rutile TiO2 supercell (16 formula units) containing 1 oxygen vacancy and 1 Sr substituting for Ti, stress-free Cm structure, most stable atomic arrangement found, ideal rutile cell setting (a ≤ b) by PBEsol (remark: the same calculation in PBEsol on the r2SCAN+rVV10 structure missed its lab check; the rutile cell is partly reconstructed; the rutile cell can't hold a distortion that may lower it) => high-frequency dielectric constant along a 6.39, high-frequency relative permittivity ε_∞ in the b direction 6.39, optical permittivity ε_∞ along c 7.62
RP-phase Ca3Ti2O7, (001) film at -2% biaxial strain, space group Cmc21, the ideal Ruddlesden-Popper cell's axes a ≤ b by PBEsol (remark: the same calculation in PBEsol on the r2SCAN+rVV10 structure missed its lab check) => high-frequency dielectric constant along a 5.60, high-frequency relative permittivity ε_∞ in the b direction 5.60, optical permittivity ε_∞ along c 5.26
a (001) superlattice of anatase TiO2 and ZrO2, 2 and 2 cation planes in turn, stress-free, space group P21/m, the ideal anatase cell's axes a ≤ b by LDA (remark: the same calculation in PBEsol on the r2SCAN+rVV10 structure missed its lab check) => high-frequency dielectric constant along a 5.52, high-frequency relative permittivity ε_∞ in the b direction 5.39, optical permittivity ε_∞ along c 5.11
TiO2 with a rutile-type crystal structure, (100) film at +1% biaxial strain, space group Pnnm, the ideal rutile cell's axes by LDA (remark: the same calculation in PBEsol on the r2SCAN+rVV10 structure missed its lab check) => high-frequency dielectric constant along a 7.43, high-frequency relative permittivity ε_∞ in the b direction 7.60, optical permittivity ε_∞ along c 8.92